First-principles data

Formula & Symmetry & Method & Remark & Formation energy from the elements [eV atom⁻¹] \\
\hline
Hf3Zr3NiSb2 & P-62m & DFT (PBEsol) & - & -0.63 \\
ZnY$_{3}$Mg$_{3}$Si$_{2}$ & P$\bar{6}$2m & DFT (PBEsol) & - & -0.55 \\
Mn$_{4}$Hf$_{3}$EuGe$_{4}$ & Pm & PBE+U & - & -0.36 \\
FeRuSrP$_{2}$ & I$\bar{4}$m2 & r2SCAN meta-GGA & - & -0.85 \\
PtNiRu$_{4}$Ta$_{2}$ & P4/mmm & AM05 & doubtful: it includes the strain energy of another functional's geometry & -0.34 \\
MgSr$_{2}$Cl$_{6}$ & C2/m & MS-PBEl & - & -2.24 \\
Ru$_{3}$Ti$_{4}$ & R$\bar{3}$ & DFT (PBEsol) & - & -0.63 \\
In3Te2S2 & C2/m & N12 & doubtful: it includes the strain energy of another functional's geometry & -0.29 \\